Ti2VCN2 (P3m1) by DFT-PBEsol -> calculated band gap Eg 0.0 eV
LiNaSe(110) slab (F-43m, cubic), 18.4-Å-thick slab by HSE06@PBE (remark: doubtful: the cells may differ in a second way, such as a distortion that only some of them made, so their differences needn't come from the stated change) -> calculated band gap Eg 3.1 eV
Mg₅O₆Zn(100) slab (C2/m, monoclinic), 6.3-Å-thick slab by DFT-PBE -> calculated band gap Eg 3.1 eV
HgZnSeSO8 (Pm) by DFT-HSE06 -> calculated band gap Eg 3.6 eV